Computed values

With PBE0+SOC, we obtain for Ca2S4Th in Cmmm (ε_[001] = -1.5%, uniaxial) a calculated minimum direct band gap of 4.148 eV.
Calculations on BiCa2Sb2 in Immm (biaxial ε∥ = +2.4%, (100) plane) with SCAN yield a DOS within ~0.2 eV of EF of 0.420 states/eV per atom.
With PBEsol+DMFT, we obtain for VW2Zr in P4/mmm (lattice parameters set to NbVW2 values) a max. long-lived d moment (PM state) of 0.138 μ_B, a largest instantaneous d-electron local moment of 1.767 μ_B and a QP mass enhancement of 1.057.
Calculations on HfInIr2 in P4/mmm with TPSS yield a mean atomic volume of 16.9 Å³/atom.
Calculations on BiCdF6Rb in P312 (lattice parameters set to RbHgBiF6 values) with HSE06+BSE yield a binding energy of the lowest zero-momentum exciton of 1.930 eV, a lowest optically allowed excitonic transition energy of 4.095 eV and a real part of the complex refractive index at 589 nm with excitonic effects of 1.683.
With DD-RSH-CAM, we obtain for Cd3SnS4 in I-42m a calculated electronic band gap of 2.23 eV.
Calculations on AlInP2 in P-4m2 (+3% (100) biaxial strain, out-of-plane dimension fixed) with PET-MAD-S 1.6 (machine-learned potential) yield an elastic strain energy of 21.16 meV atom⁻¹ and a mean in-plane stress (negative in compression) of 4.650 GPa.
Calculations on N3Nb2Ta in Cm with DFT-PBEsol yield a mean atomic volume of 10.6 Å³/atom.
Calculations on Cd3HgSe4 in P-43m with PET-OMat-S (machine-learned potential) yield a mean atomic volume of 30.1 Å³/atom.
Calculations on Ta9Sn2Pb in C2/m with DFT-HSE06 yield a mean atomic volume of 18.7 Å³/atom.
Calculations on IrPt7 in Fm-3m with r2SCAN+SOC yield a mean atomic volume of 15.2 Å³/atom.
With DFT-PBEsol, we obtain for Ta2VW in P4/mmm a C13 of 171.9 GPa, a C33 of 336.9 GPa, a C44 of 52.55 GPa, an unscreened plasma energy averaged over polarisation directions of 7.756 eV, a bare in-plane plasma frequency ωp,ab of 7.730 eV and a Drude ħω_p (c-axis component) of 7.807 eV.